formula, case, method, remark, Gibbs energy barrier at 25 °C (largest rise from the reactants or any minimum reached first) [kJ/mol]
Ge–Si bond oxidation in GeH(OH)2-SiH3 (SiGe cluster model) by aqueous H2O2, "pathway other than the lowest located, oxidation via two or more elementary steps, 3 additional waters treated explicitly, 1 molar etchant", PBE0-D3(BJ)/SMD//B3LYP-D4, "this method missed its lab check; rough, as a constrained structure stands in for a saddle; ωB97M-V's barriers for Ge and SiGe are far above those from measured etch rates", 92.2